Relaxed structures from a DFT study of the etch step *NH + HI(g) → I (on 1 Al) + *NH-H (HI splitting its H-I bond) on AlN(10-10), with one F on each top Al and one H on each top N

They can include metastable forms, forms that only their symmetry keeps from distorting, and reference structures, such as a clean host or a free molecule. Many lattices were held, and may come from another functional. Learned potentials proposed many of the starting structures, and made any amorphous part.

A slab (48 Al, 12 F, 13 H, 1 I and 48 N atoms), relaxed in r2SCAN+rVV10 with the first 60 atoms held:
122
Lattice="10.556 0 0 -4.6852 8.7729 0 0 0 27.5" pbc="T T F"
F 1.662 0.183 6
F 4.399 1.645 6
F 7.137 3.107 6
F -0.681 4.57 6
F 2.057 6.031 6
F 4.794 7.494 6
H 8.136 1.237 6.637
H 0.318 2.699 6.636
H 3.056 4.161 6.636
H 5.794 5.623 6.637
H -2.025 7.085 6.637
H 0.713 8.548 6.637
Al 1.38 0.71 7.552
N 8.307 0.917 7.597
Al 4.118 2.172 7.552
N 0.489 2.379 7.597
Al 6.856 3.635 7.552
N 3.227 3.841 7.597
Al -0.963 5.097 7.552
N 5.964 5.304 7.597
Al 1.775 6.559 7.552
N -1.854 6.766 7.597
Al 4.513 8.021 7.552
N 0.884 8.228 7.597
Al 6.636 0.751 8.45
N 3.015 0.944 8.467
Al -1.182 2.213 8.45
N 5.753 2.406 8.467
Al 1.556 3.675 8.45
N -2.065 3.868 8.467
Al 4.294 5.137 8.45
N 0.672 5.33 8.467
Al -3.524 6.599 8.45
N 3.41 6.792 8.467
Al -0.787 8.061 8.45
N -4.408 8.254 8.467
N 6.924 0.213 10.236
N -0.894 1.675 10.236
N 1.843 3.137 10.236
N 4.581 4.599 10.236
N -3.237 6.062 10.236
N -0.499 7.524 10.236
Al 0 0 10.25
Al 2.738 1.462 10.25
Al 5.476 2.924 10.25
Al -2.342 4.386 10.25
Al 0.395 5.848 10.25
Al 3.133 7.311 10.25
Al 5.278 0.001 11.14
Al 8.015 1.463 11.14
Al 0.197 2.925 11.14
Al 2.935 4.387 11.14
Al 5.673 5.849 11.14
Al -2.145 7.311 11.14
N 1.646 0.213 11.15
N 4.383 1.675 11.15
N 7.121 3.137 11.151
N -0.697 4.6 11.15
N 2.041 6.062 11.15
N 4.779 7.524 11.15
Al 1.368 0.733 12.939
N 8.293 0.944 12.929
Al 4.106 2.195 12.939
N 0.475 2.406 12.929
Al 6.844 3.656 12.938
N 3.213 3.869 12.928
Al -0.974 5.119 12.938
N 5.95 5.33 12.928
Al 1.764 6.582 12.939
N -1.868 6.793 12.928
Al 4.501 8.043 12.939
N 0.87 8.255 12.928
Al 6.647 0.732 13.827
N 3.015 0.945 13.841
Al -1.17 2.192 13.827
N 5.752 2.406 13.84
Al 1.567 3.656 13.826
N -2.065 3.867 13.838
Al 4.303 5.12 13.825
N 0.673 5.33 13.839
Al -3.515 6.582 13.824
N 3.409 6.794 13.842
Al -0.776 8.044 13.825
N -4.409 8.256 13.84
Al -0.009 0.017 15.628
N 6.924 0.213 15.611
Al 2.728 1.482 15.627
N -0.893 1.673 15.613
Al 5.463 2.946 15.622
N 1.844 3.137 15.61
Al -2.354 4.409 15.618
N 4.58 4.6 15.607
Al 0.385 5.87 15.621
N -3.237 6.063 15.605
Al 3.122 7.331 15.628
N -0.498 7.525 15.607
N 1.664 0.186 16.472
Al 8.023 1.448 16.52
N 4.399 1.65 16.477
Al 0.207 2.909 16.519
N 7.134 3.115 16.467
Al 2.945 4.368 16.52
N -0.685 4.576 16.466
Al 5.685 5.828 16.517
N 2.053 6.035 16.477
Al -2.133 7.29 16.517
N 4.791 7.493 16.473
Al 0.603 8.754 16.521
H 1.484 0.468 17.447
H 4.228 1.972 17.438
H 6.964 3.433 17.429
H -0.852 4.893 17.429
H 1.881 6.355 17.439
H 4.661 7.798 17.449
F 8.274 0.97 18.094
F 0.468 2.439 18.093
F 3.236 3.844 18.073
F 5.984 5.283 18.066
F -1.845 6.743 18.068
F 0.871 8.225 18.077
I -4.467 8.364 19.941
H -3.656 6.968 20.007

A slab (48 Al, 12 F, 13 H, 1 I and 48 N atoms), relaxed in r2SCAN+rVV10 with the first 60 atoms held:
122
Lattice="10.556 0 0 -4.6852 8.7729 0 0 0 27.5" pbc="T T F"
F 1.662 0.183 6
F 4.399 1.645 6
F 7.137 3.107 6
F -0.681 4.57 6
F 2.057 6.031 6
F 4.794 7.494 6
H 8.136 1.237 6.637
H 0.318 2.699 6.636
H 3.056 4.161 6.636
H 5.794 5.623 6.637
H -2.025 7.085 6.637
H 0.713 8.548 6.637
Al 1.38 0.71 7.552
N 8.307 0.917 7.597
Al 4.118 2.172 7.552
N 0.489 2.379 7.597
Al 6.856 3.635 7.552
N 3.227 3.841 7.597
Al -0.963 5.097 7.552
N 5.964 5.304 7.597
Al 1.775 6.559 7.552
N -1.854 6.766 7.597
Al 4.513 8.021 7.552
N 0.884 8.228 7.597
Al 6.636 0.751 8.45
N 3.015 0.944 8.467
Al -1.182 2.213 8.45
N 5.753 2.406 8.467
Al 1.556 3.675 8.45
N -2.065 3.868 8.467
Al 4.294 5.137 8.45
N 0.672 5.33 8.467
Al -3.524 6.599 8.45
N 3.41 6.792 8.467
Al -0.787 8.061 8.45
N -4.408 8.254 8.467
N 6.924 0.213 10.236
N -0.894 1.675 10.236
N 1.843 3.137 10.236
N 4.581 4.599 10.236
N -3.237 6.062 10.236
N -0.499 7.524 10.236
Al 0 0 10.25
Al 2.738 1.462 10.25
Al 5.476 2.924 10.25
Al -2.342 4.386 10.25
Al 0.395 5.848 10.25
Al 3.133 7.311 10.25
Al 5.278 0.001 11.14
Al 8.015 1.463 11.14
Al 0.197 2.925 11.14
Al 2.935 4.387 11.14
Al 5.673 5.849 11.14
Al -2.145 7.311 11.14
N 1.646 0.213 11.15
N 4.383 1.675 11.15
N 7.121 3.137 11.151
N -0.697 4.6 11.15
N 2.041 6.062 11.15
N 4.779 7.524 11.15
Al 1.37 0.725 12.942
N 8.29 0.928 12.914
Al 4.11 2.191 12.933
N 0.474 2.405 12.922
Al 6.828 3.664 12.925
N 3.223 3.87 12.917
Al -0.977 5.129 12.934
Al 1.763 6.596 12.934
N -1.871 6.796 12.947
Al 4.508 8.031 12.941
N 0.852 8.257 12.94
N 5.965 5.35 12.951
Al 6.645 0.728 13.824
N 3.015 0.942 13.839
Al 9.367 2.192 13.788
N 5.753 2.406 13.833
Al 1.569 3.679 13.792
N 8.476 3.865 13.799
Al 4.307 5.125 13.826
N 0.673 5.349 13.823
N 3.408 6.794 13.842
Al -3.48 6.577 13.907
Al -0.792 8.033 13.876
N -4.397 8.24 13.86
Al 10.49 0.025 15.607
N 6.923 0.198 15.597
Al 2.752 1.542 15.586
N 9.619 1.669 15.556
Al 5.459 2.952 15.616
N 1.852 3.175 15.558
Al 8.174 4.339 15.576
N 4.589 4.612 15.597
Al 0.417 5.867 15.619
Al 3.127 7.322 15.634
N -3.168 6.043 15.739
N -0.523 7.52 15.677
N -0.704 4.527 16.333
Al 0.193 2.907 16.392
N 1.489 0.542 16.544
Al 8.015 1.423 16.519
N 4.392 1.66 16.454
N 7.126 3.076 16.466
Al 2.955 4.371 16.517
N 2.066 6.033 16.49
N 4.803 7.48 16.487
Al 0.609 8.771 16.537
Al 5.698 5.813 16.584
Al -1.796 6.788 16.931
H -2.881 8.563 17.181
H 1.178 1.146 17.334
H -0.718 4.689 17.348
H 4.223 1.979 17.417
H 6.935 3.418 17.417
H 4.649 7.828 17.443
H 1.857 6.336 17.451
F 8.413 0.902 18.047
F 0.39 2.559 18.018
F 3.17 3.756 18.046
F 5.782 5.008 18.046
F -0.539 6.307 18.011
F 1.016 8.479 18.118
I -3.052 7.442 19.162

A slab (48 Al, 12 F, 13 H, 1 I and 48 N atoms), relaxed in r2SCAN+rVV10 with the first 60 atoms held:
122
Lattice="10.556 0 0 -4.6852 8.7729 0 0 0 27.5" pbc="T T F"
F 1.662 0.183 6
F 4.399 1.645 6
F 7.137 3.107 6
F -0.681 4.57 6
F 2.057 6.031 6
F 4.794 7.494 6
H 8.136 1.237 6.637
H 0.318 2.699 6.636
H 3.056 4.161 6.636
H 5.794 5.623 6.637
H -2.025 7.085 6.637
H 0.713 8.548 6.637
Al 1.38 0.71 7.552
N 8.307 0.917 7.597
Al 4.118 2.172 7.552
N 0.489 2.379 7.597
Al 6.856 3.635 7.552
N 3.227 3.841 7.597
Al -0.963 5.097 7.552
N 5.964 5.304 7.597
Al 1.775 6.559 7.552
N -1.854 6.766 7.597
Al 4.513 8.021 7.552
N 0.884 8.228 7.597
Al 6.636 0.751 8.45
N 3.015 0.944 8.467
Al -1.182 2.213 8.45
N 5.753 2.406 8.467
Al 1.556 3.675 8.45
N -2.065 3.868 8.467
Al 4.294 5.137 8.45
N 0.672 5.33 8.467
Al -3.524 6.599 8.45
N 3.41 6.792 8.467
Al -0.787 8.061 8.45
N -4.408 8.254 8.467
N 6.924 0.213 10.236
N -0.894 1.675 10.236
N 1.843 3.137 10.236
N 4.581 4.599 10.236
N -3.237 6.062 10.236
N -0.499 7.524 10.236
Al 0 0 10.25
Al 2.738 1.462 10.25
Al 5.476 2.924 10.25
Al -2.342 4.386 10.25
Al 0.395 5.848 10.25
Al 3.133 7.311 10.25
Al 5.278 0.001 11.14
Al 8.015 1.463 11.14
Al 0.197 2.925 11.14
Al 2.935 4.387 11.14
Al 5.673 5.849 11.14
Al -2.145 7.311 11.14
N 1.646 0.213 11.15
N 4.383 1.675 11.15
N 7.121 3.137 11.151
N -0.697 4.6 11.15
N 2.041 6.062 11.15
N 4.779 7.524 11.15
Al 1.369 0.733 12.939
N 8.293 0.944 12.929
Al 4.106 2.194 12.939
N 0.475 2.406 12.928
Al 6.844 3.656 12.938
N 3.212 3.868 12.928
Al -0.973 5.119 12.938
N 5.95 5.33 12.928
Al 1.764 6.581 12.939
N -1.867 6.793 12.928
Al 4.501 8.043 12.94
N 0.87 8.255 12.928
Al 6.647 0.732 13.827
N 3.015 0.944 13.842
Al -1.17 2.192 13.827
N 5.752 2.405 13.839
Al 1.567 3.655 13.827
N -2.064 3.867 13.837
Al 4.303 5.12 13.825
N 0.673 5.33 13.84
Al -3.515 6.582 13.823
N 3.409 6.793 13.842
Al -0.776 8.043 13.826
N -4.409 8.256 13.84
Al -0.009 0.016 15.628
N 6.926 0.213 15.611
Al 2.728 1.481 15.628
N -0.892 1.672 15.612
Al 5.463 2.945 15.621
N 1.844 3.135 15.61
Al -2.354 4.408 15.618
N 4.58 4.598 15.606
Al 0.386 5.869 15.622
N -3.236 6.062 15.605
Al 3.123 7.33 15.628
N -0.497 7.524 15.607
N 1.665 0.184 16.473
Al 8.024 1.448 16.519
N 4.4 1.649 16.477
Al 0.207 2.907 16.52
N 7.134 3.114 16.466
Al 2.946 4.367 16.52
N -0.684 4.574 16.467
Al 5.685 5.826 16.516
N 2.054 6.034 16.477
Al -2.133 7.289 16.517
N 4.792 7.492 16.473
Al 0.605 8.754 16.521
H 1.485 0.465 17.448
H 4.229 1.971 17.438
H 6.964 3.431 17.428
H -0.852 4.891 17.43
H 1.882 6.354 17.439
H 4.663 7.796 17.45
F 8.277 0.975 18.094
F 0.469 2.43 18.093
F 3.234 3.84 18.073
F 5.982 5.276 18.065
F -1.846 6.742 18.068
F 0.884 8.225 18.075
I 6.056 8.322 19.944
H 6.801 6.891 20.037

A slab (48 Al, 12 F, 13 H, 1 I and 48 N atoms), relaxed in r2SCAN+rVV10 with the first 60 atoms held:
122
Lattice="10.556 0 0 -4.6852 8.7729 0 0 0 27.5" pbc="T T F"
F 1.662 0.183 6
F 4.399 1.645 6
F 7.137 3.107 6
F -0.681 4.57 6
F 2.057 6.031 6
F 4.794 7.494 6
H 8.136 1.237 6.637
H 0.318 2.699 6.636
H 3.056 4.161 6.636
H 5.794 5.623 6.637
H -2.025 7.085 6.637
H 0.713 8.548 6.637
Al 1.38 0.71 7.552
N 8.307 0.917 7.597
Al 4.118 2.172 7.552
N 0.489 2.379 7.597
Al 6.856 3.635 7.552
N 3.227 3.841 7.597
Al -0.963 5.097 7.552
N 5.964 5.304 7.597
Al 1.775 6.559 7.552
N -1.854 6.766 7.597
Al 4.513 8.021 7.552
N 0.884 8.228 7.597
Al 6.636 0.751 8.45
N 3.015 0.944 8.467
Al -1.182 2.213 8.45
N 5.753 2.406 8.467
Al 1.556 3.675 8.45
N -2.065 3.868 8.467
Al 4.294 5.137 8.45
N 0.672 5.33 8.467
Al -3.524 6.599 8.45
N 3.41 6.792 8.467
Al -0.787 8.061 8.45
N -4.408 8.254 8.467
N 6.924 0.213 10.236
N -0.894 1.675 10.236
N 1.843 3.137 10.236
N 4.581 4.599 10.236
N -3.237 6.062 10.236
N -0.499 7.524 10.236
Al 0 0 10.25
Al 2.738 1.462 10.25
Al 5.476 2.924 10.25
Al -2.342 4.386 10.25
Al 0.395 5.848 10.25
Al 3.133 7.311 10.25
Al 5.278 0.001 11.14
Al 8.015 1.463 11.14
Al 0.197 2.925 11.14
Al 2.935 4.387 11.14
Al 5.673 5.849 11.14
Al -2.145 7.311 11.14
N 1.646 0.213 11.15
N 4.383 1.675 11.15
N 7.121 3.137 11.151
N -0.697 4.6 11.15
N 2.041 6.062 11.15
N 4.779 7.524 11.15
Al 1.369 0.732 12.94
N 8.293 0.944 12.928
Al 4.107 2.195 12.94
N 0.475 2.406 12.928
Al 6.844 3.657 12.939
N 3.213 3.868 12.929
Al -0.974 5.119 12.938
N 5.95 5.33 12.928
Al 1.764 6.581 12.939
N -1.868 6.793 12.928
Al 4.502 8.043 12.939
N 0.871 8.255 12.928
Al 6.647 0.733 13.826
N 3.015 0.945 13.841
Al -1.171 2.193 13.826
N 5.753 2.407 13.842
Al 1.568 3.654 13.827
N -2.066 3.868 13.839
Al 4.305 5.118 13.827
N 0.674 5.328 13.837
Al -3.515 6.581 13.826
N 3.411 6.793 13.839
Al -0.776 8.044 13.824
N -4.409 8.256 13.842
Al -0.01 0.02 15.628
N 6.927 0.214 15.607
Al 2.731 1.477 15.629
N -0.893 1.675 15.611
Al 5.466 2.944 15.628
N 1.846 3.133 15.612
Al -2.355 4.408 15.621
N 4.581 4.599 15.611
Al 0.384 5.87 15.617
N 7.317 6.061 15.607
Al 3.123 7.332 15.622
N -0.499 7.523 15.604
N 1.659 0.181 16.475
Al 8.026 1.444 16.521
N 4.404 1.646 16.473
Al 0.207 2.909 16.519
N 7.137 3.112 16.477
Al 2.944 4.372 16.517
N -0.683 4.576 16.465
Al 5.683 5.83 16.522
N 2.053 6.037 16.465
Al -2.132 7.288 16.518
N 4.791 7.496 16.478
Al 0.606 8.75 16.517
H 6.967 3.433 17.439
H -0.854 4.897 17.426
H 1.882 6.356 17.427
H 4.62 7.817 17.44
H 1.527 0.485 17.451
H 4.226 1.922 17.451
F 8.303 0.917 18.076
F 0.465 2.432 18.094
F 3.196 3.901 18.095
F 5.97 5.304 18.076
F -1.834 6.734 18.063
F 0.903 8.196 18.062
I 3.088 0.901 19.959
H 2.313 2.319 19.97

A slab (48 Al, 12 F, 13 H, 1 I and 48 N atoms), relaxed in r2SCAN+rVV10 with the first 60 atoms held:
122
Lattice="10.556 0 0 -4.6852 8.7729 0 0 0 27.5" pbc="T T F"
F 1.662 0.183 6
F 4.399 1.645 6
F 7.137 3.107 6
F -0.681 4.57 6
F 2.057 6.031 6
F 4.794 7.494 6
H 8.136 1.237 6.637
H 0.318 2.699 6.636
H 3.056 4.161 6.636
H 5.794 5.623 6.637
H -2.025 7.085 6.637
H 0.713 8.548 6.637
Al 1.38 0.71 7.552
N 8.307 0.917 7.597
Al 4.118 2.172 7.552
N 0.489 2.379 7.597
Al 6.856 3.635 7.552
N 3.227 3.841 7.597
Al -0.963 5.097 7.552
N 5.964 5.304 7.597
Al 1.775 6.559 7.552
N -1.854 6.766 7.597
Al 4.513 8.021 7.552
N 0.884 8.228 7.597
Al 6.636 0.751 8.45
N 3.015 0.944 8.467
Al -1.182 2.213 8.45
N 5.753 2.406 8.467
Al 1.556 3.675 8.45
N -2.065 3.868 8.467
Al 4.294 5.137 8.45
N 0.672 5.33 8.467
Al -3.524 6.599 8.45
N 3.41 6.792 8.467
Al -0.787 8.061 8.45
N -4.408 8.254 8.467
N 6.924 0.213 10.236
N -0.894 1.675 10.236
N 1.843 3.137 10.236
N 4.581 4.599 10.236
N -3.237 6.062 10.236
N -0.499 7.524 10.236
Al 0 0 10.25
Al 2.738 1.462 10.25
Al 5.476 2.924 10.25
Al -2.342 4.386 10.25
Al 0.395 5.848 10.25
Al 3.133 7.311 10.25
Al 5.278 0.001 11.14
Al 8.015 1.463 11.14
Al 0.197 2.925 11.14
Al 2.935 4.387 11.14
Al 5.673 5.849 11.14
Al -2.145 7.311 11.14
N 1.646 0.213 11.15
N 4.383 1.675 11.15
N 7.121 3.137 11.151
N -0.697 4.6 11.15
N 2.041 6.062 11.15
N 4.779 7.524 11.15
Al 1.374 0.727 12.942
N 8.286 0.936 12.917
Al 4.113 2.181 12.941
N 0.477 2.406 12.922
Al 6.832 3.666 12.934
N 3.228 3.861 12.914
Al -0.981 5.127 12.934
N 5.958 5.347 12.94
Al 1.767 6.598 12.925
N -1.87 6.797 12.946
Al 4.503 8.038 12.934
N 0.845 8.254 12.951
Al 6.64 0.733 13.826
Al 9.365 2.205 13.792
N 5.754 2.409 13.842
Al 1.579 3.669 13.787
N 8.475 3.878 13.823
Al 4.309 5.117 13.824
N 0.684 5.34 13.798
N 3.41 6.792 13.833
N -4.407 8.254 13.84
N 3.02 0.926 13.861
Al -3.498 6.588 13.876
Al -0.793 8.012 13.907
Al 10.484 0.035 15.587
N 6.91 0.213 15.597
Al 2.755 1.531 15.609
N 9.627 1.691 15.559
Al 5.47 2.936 15.634
N 1.873 3.17 15.555
Al 8.186 4.378 15.619
N 4.594 4.592 15.597
Al 0.459 5.856 15.575
Al 3.12 7.34 15.616
N -3.221 6.078 15.675
N -0.52 7.456 15.739
N -0.632 4.567 16.332
Al 0.216 2.92 16.391
N 1.461 0.527 16.548
Al 8.019 1.438 16.517
N 4.406 1.631 16.487
N 7.131 3.1 16.489
Al 2.969 4.366 16.519
Al 5.666 5.835 16.537
N 2.09 6.024 16.468
N 4.787 7.509 16.454
Al 0.61 8.733 16.583
Al -1.902 6.72 16.929
H -2.775 8.617 17.181
H 1.132 1.121 17.339
H -0.752 4.665 17.349
H 4.204 1.954 17.444
H 6.997 3.443 17.45
H 1.911 6.374 17.418
H 4.617 7.823 17.419
F 8.413 0.925 18.048
F 0.397 2.57 18.018
F 3.181 3.745 18.047
F -2.216 5.402 18.002
F 1.232 8.22 18.047
F 5.679 5.34 18.12
I -1.745 8.117 19.159

A slab (48 Al, 12 F, 13 H, 1 I and 48 N atoms), relaxed in r2SCAN+rVV10 with the first 60 atoms held:
122
Lattice="10.556 0 0 -4.6852 8.7729 0 0 0 27.5" pbc="T T F"
F 1.662 0.183 6
F 4.399 1.645 6
F 7.137 3.107 6
F -0.681 4.57 6
F 2.057 6.031 6
F 4.794 7.494 6
H 8.136 1.237 6.637
H 0.318 2.699 6.636
H 3.056 4.161 6.636
H 5.794 5.623 6.637
H -2.025 7.085 6.637
H 0.713 8.548 6.637
Al 1.38 0.71 7.552
N 8.307 0.917 7.597
Al 4.118 2.172 7.552
N 0.489 2.379 7.597
Al 6.856 3.635 7.552
N 3.227 3.841 7.597
Al -0.963 5.097 7.552
N 5.964 5.304 7.597
Al 1.775 6.559 7.552
N -1.854 6.766 7.597
Al 4.513 8.021 7.552
N 0.884 8.228 7.597
Al 6.636 0.751 8.45
N 3.015 0.944 8.467
Al -1.182 2.213 8.45
N 5.753 2.406 8.467
Al 1.556 3.675 8.45
N -2.065 3.868 8.467
Al 4.294 5.137 8.45
N 0.672 5.33 8.467
Al -3.524 6.599 8.45
N 3.41 6.792 8.467
Al -0.787 8.061 8.45
N -4.408 8.254 8.467
N 6.924 0.213 10.236
N -0.894 1.675 10.236
N 1.843 3.137 10.236
N 4.581 4.599 10.236
N -3.237 6.062 10.236
N -0.499 7.524 10.236
Al 0 0 10.25
Al 2.738 1.462 10.25
Al 5.476 2.924 10.25
Al -2.342 4.386 10.25
Al 0.395 5.848 10.25
Al 3.133 7.311 10.25
Al 5.278 0.001 11.14
Al 8.015 1.463 11.14
Al 0.197 2.925 11.14
Al 2.935 4.387 11.14
Al 5.673 5.849 11.14
Al -2.145 7.311 11.14
N 1.646 0.213 11.15
N 4.383 1.675 11.15
N 7.121 3.137 11.151
N -0.697 4.6 11.15
N 2.041 6.062 11.15
N 4.779 7.524 11.15
Al 1.375 0.724 12.94
N 8.282 0.937 12.918
Al 4.12 2.187 12.932
N 0.476 2.405 12.926
Al 6.833 3.667 12.936
N 3.227 3.865 12.916
Al -0.981 5.13 12.934
N 5.959 5.345 12.944
Al 1.765 6.596 12.929
N -1.871 6.798 12.949
Al 4.495 8.035 12.926
N 0.849 8.252 12.952
Al 6.637 0.733 13.832
N 3.037 0.928 13.834
Al 9.359 2.212 13.791
N 5.755 2.413 13.846
Al 1.575 3.676 13.789
N 8.475 3.884 13.824
Al 4.309 5.121 13.828
N 0.679 5.343 13.806
N 3.406 6.794 13.838
N 6.14 8.241 13.819
Al -3.494 6.577 13.888
Al -0.784 8.005 13.909
Al 10.42 0.05 15.54
N 6.896 0.212 15.607
Al 2.781 1.58 15.559
N 9.597 1.694 15.557
Al 5.477 2.949 15.638
N 1.884 3.186 15.555
Al 8.216 4.373 15.63
N 4.6 4.605 15.604
Al 0.444 5.833 15.596
Al 3.109 7.339 15.622
N -3.191 6.076 15.712
N -0.533 7.439 15.759
H -2.691 8.307 15.999
N 1.53 0.398 16.28
Al 0.248 2.853 16.421
N -0.605 4.507 16.354
Al 7.999 1.445 16.527
N 4.407 1.641 16.478
N 7.132 3.113 16.499
Al 2.972 4.379 16.526
Al 5.677 5.845 16.543
N 2.083 6.029 16.478
N 4.784 7.514 16.453
Al 0.591 8.732 16.585
Al -1.905 6.744 17.038
H 1.539 0.433 17.313
H 4.184 1.956 17.433
H -0.746 4.636 17.365
H 1.902 6.379 17.427
H 4.626 7.843 17.415
H 6.989 3.457 17.458
F 0.495 2.371 17.988
F 8.365 0.91 18.056
F 3.211 3.775 18.055
F -2.075 5.424 18.113
F 5.753 5.351 18.124
F 1.145 8.201 18.068
I -1.948 8.283 19.13
